Calculated properties

Formula & Case & Theory & Result \\
\hline
Si(100)-(2×1) slab fully H-capped at the dimers, one H per dimer atom & etch step (*Ge)2(*SiH)SiF + HF(g) + H2O(g) → (*Ge)2SiF2 + *SiH2 + H2O(g) (HF breaking the Si-Si dimer bond, with H2O as the proton's relay; Ge in place of two of the site's Si neighbours), 1.18 nm² cell & r2SCAN+rVV10 & change in zero-point energy from the adsorbed state to the transition state -0.05 eV; zero-point energy correction to the transition-state energy, relative to the separated reactants 0.12 eV; ZPE correction to the coadsorption energy of the two reactant molecules before reaction 0.16 eV; ZPVE correction to ΔE$_{rxn}$ (separated products relative to separated reactants) 0.03 eV \\
otherwise clean Si(001)-2×1, with its top layer of Ge & reaction SiCl3* → SiCl2* + Cl* (decomposition of an adsorbed fragment; the group's Cl moves to a surface Ge atom that is two bonds from its site, and its Si atom bonds to a surface Ge atom that is two bonds from its site) at the two atoms of one dimer (Ge-SiCl3 and Ge-Cl), 2.36 nm² cell & r2SCAN+rVV10 & zero-point energy correction to the activation energy -0.02 eV \\
SiO$_{2}$(101) surface (α-cristobalite) bearing 4.9 OH/nm² as single silanols & reaction O-AlMe(OiPr)* + H → O-AlMe(OCMe2)* + H2 (hydrogen abstraction by a radical; following O-H* + AlMe2(OiPr) → O-AlMe(OiPr)* + CH4; the grafted Al is bonded to one O and one OH of the surface), 1.63 nm² cell & r2SCAN+rVV10 & ΔE$_{ZPE}$ of the intrinsic activation barrier (adsorbed state → TS) -0.04 eV; zero-point energy correction to the transition-state energy relative to the separated reactants -0.05 eV; ΔE$_{ZPE}$ of adsorption, prior to reaction -0.01 eV; ZPE(separated products) − ZPE(separated reactants) -0.11 eV \\